First-principles data

aniline adsorbed on bare Si0.5Ge0.5(100), with buckled dimers (p(2×2)), coverage 0.82 × 10¹⁴ cm⁻², molecular state by r2SCAN+rVV10 (remark: one random arrangement of the alloy) -> net charge of the adsorbed species by Bader partitioning -0.02 e, adsorption-induced change in vacuum level, ΔE_vac -0.95 eV
SiI4 on clean Ge(100)-p(2×2) with buckled dimers, coverage 0.78 × 10¹⁴ cm⁻², molecular state by r2SCAN+rVV10 (remark: partly dissociated, with a bond stretched by over 18%; at best metastable, as a reacted form is lower in r2SCAN+rVV10) -> net charge of the adsorbed species by Bader partitioning -0.62 e, adsorption-induced change in vacuum level, ΔE_vac 0.28 eV
MgCp2 adsorbed on a free sheet of graphene, coverage 0.77 × 10¹⁴ cm⁻², molecular state by r2SCAN+rVV10 -> net charge of the adsorbed species by Bader partitioning 0.00 e, adsorbate-induced work function change 0.03 eV
β-phase Si3N4(0001) with 6.0 NH2 and 6.0 NH per square nanometre and TiF4 adsorbed on it, coverage 0.67 × 10¹⁴ cm⁻², molecular state by r2SCAN+rVV10 -> net charge of the adsorbed species by Bader partitioning -0.23 e, adsorption-induced change in vacuum level, ΔE_vac 1.00 eV
InCl3 adsorbed on a free monolayer of MoS2, coverage 0.72 per nm², intact by r2SCAN+rVV10 -> net charge of the adsorbed species by Bader partitioning -0.09 e, adsorption-induced change in vacuum level, ΔE_vac 0.70 eV
cyclo[CCCHCHCHCH] surface species on molybdenum (110) by rev-vdW-DF2 -> net charge of the adsorbed species by Bader analysis -1.06 e, work function shift on adsorption at 1 adsorbate per 1.12 nm² -0.58 eV, ω_max of the adsorbate (harmonic) 3096 cm⁻¹
SiMe2(OMe)2 adsorbed on bare Cu(111), coverage 1.14 × 10¹⁴ cm⁻², molecular state by r2SCAN+rVV10 -> net charge of the adsorbed species by Bader partitioning -0.05 e, adsorbate-induced work function change -1.71 eV
3-hexyne adsorbed on TiN(111), with a full layer of O in the places of the next N, and H on one O in three, coverage 0.62 × 10¹⁴ cm⁻², molecular state by r2SCAN+rVV10 (remark: an idealized termination) -> net charge of the adsorbed species by Bader partitioning 0.05 e, adsorbate-induced work function change -0.05 eV
atomic C adsorbed on Al/Co-terminated CoAl(110) by rev-vdW-DF2 -> net charge of the adsorbed species by Bader analysis -1.15 e, work function shift on adsorption at 1 adsorbate per 0.91 nm² 0.04 eV, ω_max of the adsorbate (harmonic) 687 cm⁻¹
SiH(CH3)2 adsorbed on Ni(111) by rev-vdW-DF2 -> net charge of the adsorbed species by Bader analysis 0.29 e, work function shift on adsorption at 1 adsorbate per 0.85 nm² -0.71 eV, ω_max of the adsorbate (harmonic) 3002 cm⁻¹
Rh(111) with adsorbed Rh(PF3) by rev-vdW-DF2 (remark: some starts fell apart, so it may be short-lived) -> net charge of the adsorbed species by Bader analysis -0.02 e, work function shift on adsorption at 1 adsorbate per 1.01 nm² 0.05 eV, ω_max of the adsorbate (harmonic) 819 cm⁻¹
Ti(OiPr)4 adsorbed on amorphous HfO2 with 6.7 OH per nm², coverage 0.42 × 10¹⁴ cm⁻², molecular state by r2SCAN+rVV10 (remark: one small patch, and a learned potential made the glass) -> net charge of the adsorbed species by Bader partitioning -0.02 e, adsorption-induced change in vacuum level, ΔE_vac -0.19 eV
EtCOOH adsorbed on amorphous SiO2 with 4.1 Si-CH3 per nm², coverage 0.69 × 10¹⁴ cm⁻², molecular state by r2SCAN+rVV10 (remark: one small patch, and a learned potential made the glass; at best metastable, as a reacted form is lower in r2SCAN+rVV10) -> net charge of the adsorbed species by Bader partitioning -0.01 e, adsorption-induced change in vacuum level, ΔE_vac 0.16 eV
pyridine adsorbed on Si(111), with one H on each top Si atom, coverage 0.87 per nm², intact by r2SCAN+rVV10 -> net charge of the adsorbed species by Bader partitioning 0.00 e, adsorption-induced change in vacuum level, ΔE_vac -0.28 eV
Mo(HBr)(NH2) bound to the (001) face of β-Mo2N terminated by both molybdenum and nitrogen by rev-vdW-DF2 -> net charge of the adsorbed species by Bader analysis -0.19 e, work function shift on adsorption at 1 adsorbate per 1.08 nm² -0.63 eV, ω_max of the adsorbate (harmonic) 3401 cm⁻¹
B adatom on Ir(211) precovered with 14.6 F atoms per nm², surface cell area 1.09 nm² by rev-vdW-DF2 (remark: the layer rearranges into a higher form than its reference, and a lower one may exist; an adsorbed state may be short-lived; the layer has a lower arrangement that the search missed) -> net charge of the adsorbed species by Bader analysis 0.62 e, change in work function due to adsorption -0.31 eV, ω_max of the adsorbate (harmonic) 654 cm⁻¹
AlCl3/RuAl(110), clean surface, coverage 1.00 × 10¹⁴ cm⁻², molecular state by r2SCAN+rVV10 (remark: at best metastable, as a reacted form is lower in r2SCAN+rVV10; some Bader basins are ill defined) -> net charge of the adsorbed species by Bader partitioning -0.12 e
MeSO3H adsorbed on bare θ-TaN(0001), ending in Ta, coverage 1.12 × 10¹⁴ cm⁻², molecular state by r2SCAN+rVV10 (remark: the surface is metastable, as it has a lower form; at best metastable, as a reacted form is lower in r2SCAN+rVV10) -> net charge of the adsorbed species by Bader partitioning -0.28 e, adsorbate-induced work function change -0.52 eV
HCHO on the hydroxylated (0001) face of alpha-phase Al2O3 bearing 15.3 bridging OH nm⁻², coverage 0.73 × 10¹⁴ cm⁻², molecular state by r2SCAN+rVV10 -> net charge of the adsorbed species by Bader partitioning -0.07 e, adsorption-induced change in vacuum level, ΔE_vac 0.20 eV
HCOOH adsorbed on bare rutile TiO2(110), coverage 0.87 per nm², intact by r2SCAN+rVV10 (remark: at best metastable, as a reacted form is lower in r2SCAN+rVV10) -> net charge of the adsorbed species by Bader partitioning 0.03 e, adsorption-induced change in vacuum level, ΔE_vac -0.51 eV
adsorbed SiH3Cl on the Si-terminated (111) surface of CoSi2 at a preadsorbed Si coverage of 16.1 atoms nm⁻², surface cell area 1.12 nm² by rev-vdW-DF2 -> net charge of the adsorbed species by Bader analysis -0.03 e, change in work function due to adsorption -0.15 eV, ω_max of the adsorbate (harmonic) 2191 cm⁻¹
CHNH adsorbed on Ru/Si-terminated CsCl-type RuSi(110) by rev-vdW-DF2 -> net charge of the adsorbed species by Bader analysis -0.30 e, work function shift on adsorption at 1 adsorbate per 0.97 nm² -0.68 eV, ω_max of the adsorbate (harmonic) 3354 cm⁻¹
SiH2Cl adsorbate on a Ni/Si-terminated NiSi(010) slab (bulk axes b < a < c) by rev-vdW-DF2 (remark: some starts fell apart, so it may be short-lived) -> net charge of the adsorbed species by Bader analysis -0.16 e, work function shift on adsorption at 1 adsorbate per 1.16 nm² 0.14 eV, ω_max of the adsorbate (harmonic) 2123 cm⁻¹
RuH(PF2)2(PF3)2 adsorbed on Ru(0001) by rev-vdW-DF2 (remark: a bond is so stretched that an adsorbate may be little more than its pieces; some starts fell apart, so it may be short-lived) -> net charge of the adsorbed species by Bader analysis -0.45 e, work function shift on adsorption at 1 adsorbate per 1.59 nm² 0.39 eV, ω_max of the adsorbate (harmonic) 1343 cm⁻¹